Simulation summary

harmonic transition-state theory on r2SCAN+rVV10//rev-vdW-DF2 predicts that the splitting of surface-bound H2O2 into 2 surface-bound OH fragments on iridium(111) with a pre-existing chlorine coverage of 7.8 atoms per nm² (surface cell area 1.03 nm²) (remark: the same calculation in rev-vdW-DF2 missed its lab check on clean surfaces' barriers; the layer rearranges into a higher form than its reference, and a lower one may exist; the saddle has no imaginary mode on a rigid slab; the search may have missed a lower arrangement of the layer; the saddle is mainly another motion than the bond's breaking) has a log₁₀ of the forward rate constant kf (s⁻¹) at 200 °C of 10.5, a log₁₀ of the forward rate constant kf (s⁻¹) at 300 °C of 10.9, a log₁₀ of the forward rate constant kf (s⁻¹) at 400 °C of 11.2 and a log10(k_rev/s⁻¹) at 300 °C, per site at unit coverages of -6.1.